First-principles data

[r2SCAN+U] K3CoO2 (P42/mnm, No. 136): V/N = 21 Å3/atom
[r²SCAN] Ba2Zn2GaGe (P-6m2, No. 187): total magnetic moment per atom = 0.0 μB/atom
[PBE] NdPtSn (P-62m, No. 189): E_form = -1.0 eV per atom
[r²SCAN] NaCaC2N (Cm): V/N = 14 Å3/atom